Calculated properties

kesterite Ag2ZnGeS4 (space group I-4)
functional: QSGW
minimum vertical gap Eg,dir in qsGW: 2.91 eV
experiment: Ag2ZnGeS4 (tetragonal, I-42m): band gap 2.5 eV

Pb2YSbO6 (space group C2/c)
functional: r²SCAN+rVV10
ρ: 8.39 g/cc
energy above the lowest-energy combination of other phases: 3 meV atom⁻¹
cohesive energy (E_coh): 5.17 eV/atom

NaLi6Cu6 (space group Immm)
functional: r²SCAN+rVV10
ρ: 3.95 g/cc
energy above the lowest-energy combination of other phases: 42 meV atom⁻¹
cohesive energy (E_coh): 2.71 eV/atom
electronic DOS g(EF): 0.30 per eV per atom

HfTi2C (space group C2/m)
functional: r²SCAN
E_f: -0.5 eV/atom

β-silver metavanadate (space group Cm)
functional: HSE06
calculated minimum direct band gap: 3.40 eV
ρ: 4.95 g/cc
energy above the lowest-energy combination of other phases: 28 meV atom⁻¹
experiment: AgVO3 (orthorhombic): density 5200 kg/m³

NbPd6In (space group P4/mmm)
functional: r²SCAN, intrinsic part, bands filled at 300 K
spin-Hall conductivity (SHC) at the r²SCAN level: 80 ħ/e S/cm

ZnSnAsP (space group I2_12_12_1)
functional: DD-RSH-CAM with spin-orbit coupling
calculated band gap Eg: 1.1 eV

Ta2S9 (space group P-1)
functional: r²SCAN+rVV10
E_f: -0.6 eV/atom

AgInSnSe4 (101) surface (space group I-4)
functional: r²SCAN+rVV10
remark: may be polar
surface energy σ: 0.6 J m-2

Cu2CdSiTeSe3 (space group Cm)
functional: r²SCAN+rVV10
ρ: 5.61 g/cc
energy above the lowest-energy combination of other phases: 18 meV atom⁻¹
cohesive energy (E_coh): 3.51 eV/atom

Ba3GaN3 (space group P6_3/m)
functional: r²SCAN
G: 22 GPa
Young's modulus: 57 GPa

Cu2MgIn2S5 (space group Cm)
functional: r²SCAN
E_f: -0.8 eV/atom

Sc6SbO12 (21-34) surface (space group R-3)
functional: r²SCAN
surface energy σ: 1.0 J m-2

NaAs (space group P2_12_12_1)
functional: HSE06
calculated minimum direct band gap: 1.20 eV

bismuth disulfide (BiS2) (space group C2/m)
functional: HSE06+D3
magnetization M: 0.0 μB/atom

BaSrCoN2 (space group C2/m)
functional: HSE06
calculated minimum direct band gap: 1.57 eV

strontium germanate (SrGeO3) (space group P2_1/c)
functional: Meep, on r²SCAN with the gap of HSE06
wire-grid polarizer extinction ratio at 193 nm: 4.6 dB
wire-grid transmittance T at λ = 193 nm: 74 %

spinel LiTi2O4 (space group Fd-3m)
functional: r²SCAN
transparency bandwidth above the lowest plasmon energy: 2.62 eV
width of the hyperbolic energy window: 0.00 eV
chroma C*: 17
CIELAB lightness: 30
a*: -6
b* value: -16

Ta7W5 (space group Cmmm)
functional: r²SCAN
V/N: 17 Å3/atom

MgZn2P2 (space group P-3m1)
functional: r²SCAN
ρ: 4.17 g/cc
energy above the lowest-energy combination of other phases: -28 meV atom⁻¹
cohesive energy (E_coh): 2.77 eV/atom

Mn4RuAl5 (space group Pmmm)
functional: r²SCAN
G: 84 GPa
Young's modulus: 200 GPa

NdNiRuGe2 (space group P4/nmm)
functional: r²SCAN
clean-limit coherence length (r2SCAN): 543 nm
λL (clean limit, r2SCAN): 58 nm
λ⟨ω²⟩ (r2SCAN): 135 meV²
α²F-weighted log-average phonon energy from r2SCAN: 14.0 meV

GeSi7 (space group P-43m)
functional: Slack's formula on r²SCAN's elastic constants
lattice thermal conductivity at room temperature from the Slack model: 30.0 W/m-K

In3GeO6 (space group Cmc21)
functional: r²SCAN
V/N: 13 Å3/atom

ScTiAs (space group P4/nmm)
functional: r²SCAN+rVV10
G: 70 GPa
Young's modulus: 175 GPa

double perovskite Ba2ScTaO6 (space group Fm-3m)
functional: r²SCAN
lattice thermal conductivity along the most conductive direction at room temperature (BTE, r2SCAN): 7.53 W/m-K

MgCd7O8 (space group P3m1)
functional: r²SCAN
lattice thermal conductivity κa at room temperature from r2SCAN BTE calculations: 5.71 W/m-K
κL along b at room temperature (r2SCAN, phonon BTE): 5.71 W/m-K
κph ∥ c (300 K, BTE, r2SCAN): 7.92 W/m-K
thermal-conductivity-weighted median phonon mean free path at room temperature from r2SCAN BTE calculations: 32.0 nm
isotopically pure average lattice thermal conductivity at room temperature (r2SCAN, BTE): 6.62 W/m-K
four-phonon contribution to the total scattering rate of heat-carrying phonons at room temperature (BTE, r2SCAN): 17.0 %

Y5Se4S (space group R-3m)
functional: r²SCAN+rVV10
incompressibility: 89 GPa

KInS2 (space group P63/mmc)
functional: HSE06
calculated minimum direct band gap: 3.12 eV
calculated band gap in the presence of spin-orbit coupling: 3.03 eV

AuGe (space group P6_3/mmc), spin polarization neglected
functional: r²SCAN+rVV10
E_f: 0.1 eV/atom

Ti5VC6 (space group C2/m)
functional: r²SCAN
incompressibility: 273 GPa

Ag2Ga2Se3S (space group C2)
functional: r²SCAN
incompressibility: 52 GPa